First-principles data

Q: What does LAK on r2SCAN geometries give for an O atom (bonded to 2 In and 1 Zn at 1.88 to 2.08 Å) in a-InGaZnO4 (low density, 5.24 g/cc) (pristine, quenched model 8) (remark: such values missed their lab check; a learned potential made the glass)?
A: The ¹⁷O quadrupole coupling C_Q (eQV_zz/h) is 4.93 MHz.